First-principles data

1. NaCuP6O16 (C2/m, monoclinic): hybrid DFT (HSE06) (remark: doubtful: the cell and its end members may not have kept one structure) energy of mixing ΔE_mix (reference states: NaP3O8 and CuP3O8, both in space group C2/m) 12.94 meV/atom